AgScSe2 (space group Fd-3m) / DFT-r2SCAN / shear modulus: 24 GPa / Young's modulus: 64 GPa
Ba1 Er2 O5 Pt1 (space group Pnma, #62) / DFT-r2SCAN / shear modulus: 58 GPa / Young's modulus: 150 GPa
Mg2Sc3AlS8 (space group R-3m) / DFT-r2SCAN / shear modulus: 31 GPa / Young's modulus: 81 GPa
Mg6 N1 Sc2 (space group P$\bar{3}$m1, #164) / DFT-r2SCAN / shear modulus: 42 GPa / Young's modulus: 100 GPa
Ir7 Lu4 Os1 Sc4 (space group P$\bar{4}$3m, #215) / DFT-PBEsol / shear modulus: 73 GPa / Young's modulus: 192 GPa
Ba2 Ce1 O6 Pt1 (space group Fm$\bar{3}$m, #225) / DFT-r2SCAN / shear modulus: 67 GPa / Young's modulus: 176 GPa
Tl2W3Te7I6 (space group P31m) / r²SCAN+rVV10 / shear modulus: 3 GPa / Young's modulus: 8 GPa
Re8OsPt (space group P-3m1) / DFT-r2SCAN / shear modulus: 206 GPa / Young's modulus: 522 GPa
Ga2 Nb3 Tc4 (space group I4/mmm, #139) / DFT-PBEsol / shear modulus: 111 GPa / Young's modulus: 287 GPa
Ni3Sb (space group Pmmn) / DFT-PBEsol / shear modulus: 60 GPa / Young's modulus: 163 GPa
N1 O1 P1 (space group I$\bar{4}$3m, #217) / DFT-r2SCAN / shear modulus: 27 GPa / Young's modulus: 50 GPa
LuMoO4 (space group C2/c) / r²SCAN+U / shear modulus: 80 GPa / Young's modulus: 208 GPa
As1 Li1 Pd2 (space group Fm$\bar{3}$m, #225) / DFT-PBEsol / shear modulus: 35 GPa / Young's modulus: 97 GPa
MgAl2S4 (space group Fd-3m) / r²SCAN+rVV10 / shear modulus: 39 GPa / Young's modulus: 103 GPa
Be2 S1 Te1 (space group I$\bar{4}$2d, #122) / DFT-r2SCAN / shear modulus: 54 GPa / Young's modulus: 131 GPa
SrPtH3 (space group C2/c) / r²SCAN+rVV10 / shear modulus: 22 GPa / Young's modulus: 58 GPa
Al1 Ni1 Si1 (space group P4$_2$/mmc, #131) / DFT-r2SCAN / shear modulus: 79 GPa / Young's modulus: 202 GPa
Mo1 O5 S1 (space group P4/n, #85) / r²SCAN+U / shear modulus: 66 GPa / Young's modulus: 158 GPa
As2 Mg3 (space group P4$_2$/nmc, #137) / r²SCAN+rVV10 / shear modulus: 25 GPa / Young's modulus: 66 GPa
O1 Ra3 Si1 (space group Pnma, #62) / DFT-r2SCAN / shear modulus: 19 GPa / Young's modulus: 49 GPa
Fe3 Ru1 S8 (space group R$\bar{3}$, #148) / r²SCAN+rVV10 / shear modulus: 142 GPa / Young's modulus: 332 GPa
Co2 Ga3 Mn5 V2 (space group I4mm, #107) / DFT-r2SCAN / shear modulus: 75 GPa / Young's modulus: 184 GPa
Al4 Ba1 O8 Pb1 (space group Pm, #6) / DFT-r2SCAN / shear modulus: 41 GPa / Young's modulus: 107 GPa
Ac2Cu2O5 (space group Pbam) / r²SCAN+U / shear modulus: 61 GPa / Young's modulus: 160 GPa
Cd7 Ge39 K2 Sr6 (space group R3, #146) / r²SCAN+rVV10 / shear modulus: 26 GPa / Young's modulus: 67 GPa
Ba4 Fe1 O12 Os2 Sr1 (space group R$\bar{3}$m, #166) / r²SCAN+U / shear modulus: 61 GPa / Young's modulus: 157 GPa
Cl2 N1 Y2 (space group P$\bar{3}$m1, #164) / r²SCAN+D4 / shear modulus: 25 GPa / Young's modulus: 62 GPa
tugarinovite (MoO$_2$) / DFT-r2SCAN / shear modulus: 133 GPa / Young's modulus: 345 GPa
Ca1 Nd3 Sc4 Te8 (space group P$\bar{3}$m1, #164) / DFT-r2SCAN / shear modulus: 33 GPa / Young's modulus: 83 GPa
Fe3 O6 Rh1 (space group R3, #146) / r²SCAN+U / shear modulus: 84 GPa / Young's modulus: 224 GPa
Ge1 Si1 W1 (space group P4/nmm, #129) / DFT-PBEsol / shear modulus: 144 GPa / Young's modulus: 349 GPa
Cd1 Ir2 Se4 (space group P$\bar{3}$m1, #164) / DFT-r2SCAN / shear modulus: 19 GPa / Young's modulus: 52 GPa